crystal	symmetry	method	remark	incompressibility [GPa]
Pb2TeS	P4/mmm	DFT (r2SCAN)	-	50
ordered Ba0.5Sr0.5HfO3	Amm2	r2SCAN+D3(BJ)	doubtful	168